Simulation summary

When the gas-phase reaction Zn(iPr)Cl → ZnHCl + propene is calculated with PBE0-D3(BJ), the magnitude of the transition state's imaginary frequency is 899 cm-1, the C-H distance in the transition state (breaking bond) is 1.652 Å, the Zn-C distance in the transition state (breaking bond) is 2.061 Å and the Zn-H distance in the transition state (forming bond) is 1.671 Å. We ran r²SCAN on A15 Nb3Os (space group Pm-3n) and found that its lattice constant a is 5.147 Å. In experiments on Nb3Os (Pm-3n), a = 5.131 Å (A15). We ran r2SCAN on HSE06 geometries on a missing titanium atom (v(Ti)) in tetragonal SrTiO3 (space group I4/mcm, #140) (charge -3, spin 1/2, about C1 symmetry, nucleus: O with 2 Ti at 1.90 to 2.06 Å and 3 Sr at 2.68 to 2.83 Å, 5.12 Å from the atom with the most spin) (remark: this charge is never the stable one; some of the distortion may be the host's own) and found that its quadrupole coupling eQVzz/h of ¹⁷O is -0.87 MHz and its net spin on the atom (in its Voronoi cell) is 0.027 electrons. When an intermediate in the oxidative addition reaction Mo(CO)5 + SiH4 → MoH(SiH3)(CO)5 in the gas phase (singlet state, after bond formation but before bond cleavage) is calculated with r2SCAN-D4//ωB97X-D3(BJ) (remark: not checked against measurements), the enthalpy at 298 K relative to the separated reactants is -73.7 kJ/mol. When La3Ni3Zn (space group Cmcm, #63) (r²SCAN geometry, a < b < c setting) is calculated with LAK, the ballistic conductance per area (across the (111) plane) is 0.419 ×10¹⁵ S/m². When the initial uptake of (1-ethyl-1,4-cyclohexadiene)(ethylbenzene)ruthenium with no inhibitor on bare TiN(100) against amorphous SiO2 terminated by 4.1 OH per nm² (precursor pressure of 10 Pa) is calculated with transition-state theory on optB88-vdW//r2SCAN+rVV10 (no better than guessing on published processes) (remark: r2SCAN+rVV10 missed its lab check on sticking probabilities; first steps on ideal surfaces, not a film's selectivity; one patch of a glass that a learned potential made; the limits are for a further step that takes 1 s or no time; the reference surface relaxed to a lower form; the slab has a lower form; this approach missed its lab check on selectivity; uptake on SiO2 is rough; uptake on TiN(100) may be too low), the lower limit of log10 of the uptake rate on TiN(100) over that on SiO2 (150 °C) is -4.9, the lower limit of log10 of the uptake rate on TiN(100) over that on SiO2 (250 °C) is -5.7, the lower limit of log10 of the uptake rate on TiN(100) over that on SiO2 (350 °C) is -5.6, the upper limit of log10 of the uptake rate on TiN(100) over that on SiO2 (150 °C) is 0.9, the upper limit of log10 of the uptake rate on TiN(100) over that on SiO2 (250 °C) is -1.1 and the upper limit of log10 of the uptake rate on TiN(100) over that on SiO2 (350 °C) is 0.3. When In-doped wurtzite GaN with In on 16.7% of cation sites (film orientation (0001), -2% biaxial strain, Ga40In8N48 simulation cell, one quasi-random structure) is calculated with HSE06 on r2SCAN+rVV10 geometries (remark: this method missed its lab check), the calculated band gap (counting any defect levels) is 2.68 eV. We ran HSE06 on r2SCAN geometries on Sb-doped Ge (Fd-3m, 3.4×10²⁰ cm⁻³, 0.781 at.% substitutional Sb) (neutral dopants in a periodic supercell, undoped r2SCAN lattice parameters, without SOC, CBM taken at L) (remark: not checked against measurements) and found that its shift of the valence band edge on doping (aligned at the host's cores) is -0.030 eV, its spectral weight kept by the valence band edge is 100 %, its share of the valence band edge on Sb is 1.0 %, its shift of the conduction band edge on doping (aligned at the host's cores) is -0.045 eV, its spectral weight kept by the conduction band edge is 99 % and its share of the conduction band edge on Sb is 1.6 %. When one He atom in Al3O3N with an amorphous structure (lowest-energy interstitial site of one cell, centre 2.26 Å from the nearest pristine host atom, shortest contact with the host He···O 2.33 Å) is calculated with PBE0-D3(BJ) on r2SCAN+rVV10 geometries (remark: not checked against measurements; a learned potential made the glass), the solution energy (from the free gas, negative if bound) is 0.45 eV. We ran HSE06 on r2SCAN geometries on an O atom (bonded to 2 In and 2 Zn; to 1 In and 2 Zn without the defect; 2.80 Å from the defect) at interstitial H (charge -1; as H on metal; nearest metals In at 1.8 Å, Zn at 2.2 Å, Zn at 2.5 Å, Zn at 3.2 Å and In at 3.3 Å) in amorphous In-Ga-Zn oxide (In:Ga:Zn = 5:1:6) (remark: such values missed their lab check; a learned potential made the glass; usually not the lowest form at this charge) and found that its quadrupole coupling C_Q of ¹⁷O is 2.98 MHz. When the reaction HfI4 → HfI3* + I* on bare Pt(111) (1.07 nm² cell) is calculated with optB88-vdW//r2SCAN+rVV10 (remark: not checked against measurements; its electronic state is in doubt), the reaction energy (from the separated reactants to the adsorbed products, with the surface annealed) is -3.88 eV. When the polar dissociation of an isolated OsOF4 molecule to OsF4⁻ and O⁺ by electron impact is calculated with r2SCAN-D4//ωB97X-D3(BJ) (remark: not checked against measurements), the thermochemical threshold energy at 0 K is 15.06 eV. When the removal of one surface atom as AuBr(g) on Br-covered Au(100) at a coverage of 17.8 Br atoms/nm², starting from the clean surface (in-plane supercell area: 1.34 nm2) is calculated with rev-vdW-DF2//r2SCAN+rVV10 (remark: not checked against measurements; a rebuilt layer, which a real surface needn't reach; an upper bound), the removal energy (at the easiest site found, with any ligands taken from the surface) is 1.72 eV. When layered hexagonal AlN (layers constrained to be planar) with 16.7% of the cations replaced by B atoms that fill adjacent basal planes one after another (unstrained Al40B8N48 supercell) is calculated with r2SCAN+rVV10, the effective coordination number of Al is 3.9, the mean bond length of Al is 1.882 Å, the effective coordination number of B is 3.2, the mean bond length of B is 1.554 Å, the effective coordination number of N is 3.5 and the mean bond length of N is 1.796 Å. We ran optB86b-vdW on single-layer MoS2 encapsulated by one WS2 layer on each side in an AbA BaB AbA sequence (sites labeled bottom to top, uppercase for anions and lowercase for cations, strained to the same lattice parameter) (remark: not checked against measurements) and found that its spacing between the facing atomic planes of layers 1 and 2 (from the bottom) is 3.068 Å and its spacing between the facing atomic planes of layers 2 and 3 (from the bottom) is 3.068 Å. When the reaction Al(Me-amd)* → Al* + Me-amd* on Al/Ni-terminated NiAl(110) (Me-amd: N,N'-dimethylacetamidinate) is calculated with r2SCAN+rVV10//rev-vdW-DF2 (remark: the same calculation in rev-vdW-DF2 missed its lab check; the saddle has no imaginary mode on a rigid slab; DFT didn't follow the whole path), the activation barrier from the adsorbed reactant is 1.43 eV. We ran RPBE + transition-state theory with a kT/h prefactor on a regular Al-O bond near the interface of Al2O3 on GaN(0001) (1.6 Å into the amorphous Al2O3 from interface 1, the Ga face, (0001), of GaN against Al2O3, total charge 0, reaction: among the atoms of Al-O + H2, a step that breaks Ga-O, O-Al and H-H and forms Ga-H and O-H) (remark: one path at one site in one model; a more direct path may be much lower; not checked against measurements) and found that its log10 of the zero-point-corrected forward rate per second (at 125 °C) is 2.0, its log10 of the zero-point-corrected forward rate per second (at 400 °C) is 6.7, its log10 of the zero-point-corrected reverse rate per second (at 125 °C) is 9.7 and its log10 of the zero-point-corrected reverse rate per second (at 400 °C) is 11.2. We ran a collision-limit estimate on ωB97M-V//PBE0-D3(BJ) on the gas-phase reaction CoCl2(C2H4) → CoCl2 + C2H4 (remark: not checked against measurements) and found that its log10 of an upper bound on the high-pressure rate constant in s⁻¹ (200 °C) is 11.2, its log10 of an upper bound on the high-pressure rate constant in s⁻¹ (300 °C) is 12.0 and its log10 of an upper bound on the high-pressure rate constant in s⁻¹ (400 °C) is 12.6. When the etch step (*N)2(*NH)SiH + HF(g) → (*N)2SiHF···*NH2 (HF adding across the Si-N back bond (to *NH)) on NH2/NH-terminated β-Si3N4(0001) (6.0 NH2/nm², 6.0 NH/nm²) (lateral cell size: 1.50 nm²) is calculated with transition-state theory on RPBE//r2SCAN+rVV10 (remark: r2SCAN+rVV10 missed its lab check on barriers; a higher saddle may lie on the way), the log10 of the rate of crossing the barrier in s⁻¹ (from the gas at 1 Torr, per free site, 250 °C) is -5.6, the log10 of the rate of crossing the barrier in s⁻¹ (from the gas at 1 Torr, per free site, 600 °C) is -2.4, the log10 of the rate constant of crossing the barrier in s⁻¹ (from the adsorbed state, 25 °C) is -9.4, the log10 of the rate constant of crossing the barrier in s⁻¹ (from the adsorbed state, 250 °C) is 0.0 and the log10 of the rate constant of crossing the barrier in s⁻¹ (from the adsorbed state, 600 °C) is 4.9. We ran optB88-vdW//r2SCAN+rVV10 on the reaction O-H* + benzaldehyde → O-(benzaldehyde·H)* on methyl-functionalized amorphous SiO2 (model of SiOCH) with 2.8 Si-CH3/nm² and 1.4 OH/nm² (1.45 nm² periodic slab model) (remark: r2SCAN+rVV10 missed its lab check on barriers; a lower, reacted state exists; one patch of a glass that a learned potential made; the slab may have a lower form) and found that its activation barrier (from the adsorbed state) is 1.47 eV. When GaAs (F-43m) with Si on 1.56% of the Ga sites (3.4×10²⁰ cm⁻³) (periodic array of neutral dopants, at the undoped r2SCAN lattice, no spin-orbit coupling) is calculated with r²SCAN (remark: not checked against measurements), the band velocity relative to the undoped band's (corrected for the array's band folding, at the Fermi surface) is 0.97, the spectral weight kept by the unfolded band (at the Fermi surface) is 97 %, the share of the band on Si (at the Fermi surface) is 5.1 % and the share of the band on the replaced atom before doping (at the Fermi surface) is 0.9 %. When a C atom (in a molecule with no bond to the surface; bonded to H, 2 C and Ru; one of 8 alike) of intact adsorbed Ru(EtCp)2 on amorphous InGaZnO4 with 6.9 OH per nm² (coverage 0.86 per nm²) is calculated with PBEsol ΔSCF on r2SCAN+rVV10 geometries (remark: its lab check passed, but had no case like this; one small patch, and a learned potential made the glass; the surface is metastable, as it has a lower form), the core-level C 1s binding energy (from the vacuum level of the adsorbate-free surface, calibrated to one measured line) is 289.29 eV. We ran RPBE//r2SCAN+rVV10 on the reaction MoCp2H2 → MoH(C5H5)2* + H* (MoCp2H2 = bis(cyclopentadienyl)dihydridomolybdenum) on bare Ru(0001) (1.01 nm² cell) (remark: r2SCAN+rVV10 missed its lab check on barriers; a higher saddle may lie on the way; a lower path may exist; a structure isn't fully relaxed) and found that its transition-state energy (relative to the separated reactants) is -0.01 eV. We ran r2SCAN on r2SCAN+rVV10 geometries on 2H-MoSe2 (space group P63/mmc) with As replacing 2.08% of the Se atoms (6.7×10²⁰ cm⁻³) (periodically doped bulk layered solid, neutral dopants, cell held at the pristine r2SCAN+rVV10 size and shape, no spin-orbit interaction) (remark: not checked against measurements; the sampled k-points may miss some valleys) and found that its Fermi level below the valence band edge is 0.262 eV and its Fermi level below the conduction band edge is 1.206 eV. We ran RPBE on r2SCAN+rVV10 geometries on isolated Ru atom on defective free-standing ML 1T-TiS2 (one V_S, upper S sublayer) (remark: the same calculation in r2SCAN+rVV10 missed its lab check) and found that its energy relative to the free atom (at the transition state for passing through) is -2.92 eV and its energy relative to an adatom on the pristine sheet (at the transition state for passing through) is 1.49 eV. When polar orthorhombic (Pca21) HfO2 with Ba on 3.12% of the cation sites and compensating vacancies on 1.56% of the O sites ((001) film at -3% biaxial strain, one quasi-random Hf31BaO63 cell, uniform polarization reversal with the polar and spacer layers swapping roles) is calculated with r²SCAN (remark: the same calculation in r2SCAN+rVV10 missed its lab check; real films switch at far lower fields), the intrinsic coercive field from the path's steepest slope (forward) is 18.6 MV/cm and the intrinsic coercive field from the path's steepest slope (backward) is 15.7 MV/cm. When an isolated slab with 6 metal-atom layers built from bulk antipolar Pbca HfO2 in the (100) orientation (clean slab, indexed to a 10.0 × 5.2 × 5.0 Å bulk cell) is calculated with r2SCAN+rVV10 (remark: not checked against measurements), the effective coordination number in cation layer 1 (counted from the surface, mean of both faces) is 5.4, the effective coordination number in cation layer 2 (counted from the surface, mean of both faces) is 6.8 and the effective coordination number in cation layer 3 (counted from the surface, mean of both faces) is 6.9. We ran ωB97M-V/C-PCM//B3LYP-D4 on the solution-phase reaction Si(OH)3(CH2CH3) + H2O → CH3(CH3) + Si(OH)4 (solvent: water) (solutes in molecular (undissociated) form, 1 M in pure water, implicit solvation only) (remark: checked against only a few measurements) and found that its Gibbs energy of reaction at 25 °C is -113.2 kJ/mol. When V_O near the a-SiO2/β-Ga2O3(-201) interface (1.0 Å into the β-Ga2O3 from interface 1, total charge 0, reaction: the O vacancy + H2 → 2 H on its cations) is calculated with RPBE + transition-state theory with a kT/h prefactor (remark: one path at one site in one model; not checked against measurements), the log10 of the zero-point-corrected forward rate per second (at 125 °C) is -9.6, the log10 of the zero-point-corrected forward rate per second (at 400 °C) is -0.2, the log10 of the zero-point-corrected reverse rate per second (at 125 °C) is -5.2 and the log10 of the zero-point-corrected reverse rate per second (at 400 °C) is 2.4. When Si on Al's site next to a vacancy of Al in alpha-Al2O3 (space group R-3c) (charge +1, spin 3/2, about C3 symmetry, nucleus: O with 3 Al at 1.87 to 1.94 Å, with the most spin, mean of 3 alike) is calculated with r2SCAN on HSE06 geometries (remark: the ground state is unsure; in a test radical the isotropic part was over 25% off the all-electron value), the isotropic ¹⁷O hyperfine coupling a is -30.4 MHz and the axial ¹⁷O hyperfine coupling b (A∥ = a + 2b) is -37.8 MHz. When a rearranged form of hydroxylated hexagonal La2O3(0001), with OH, after adsorbing 0.8 HF per nm² (1.20 nm² cell) is calculated with r2SCAN+rVV10 (remark: a rebuilt layer, which a real surface needn't reach; from a provisional projection), the mean F-La ICOHP (added F bonded to 4 La, with at least one of those over 0.6 Å above it) is -2.08 eV and the mean F-La bond order ICOBI (added F bonded to 4 La, with at least one of those over 0.6 Å above it) is 0.23. When the reaction Ta-N + H2O → Ta-OH + H-N of one molecule with one Ta-N bond in Ta3N5 with an amorphous structure (lowest identified by screening such bonds) is calculated with PBE0-D3(BJ) on r2SCAN+rVV10 geometries (remark: barely checked against measurements; a learned potential made the glass; probably about 0.2 eV too low, to judge by coupled cluster on molecules; the search is unsure in glasses with a metal; the molecule may have easier ways to react; the attacked bond doesn't fully break), the transition-state energy (relative to the free gas and the empty glass) is -0.38 eV.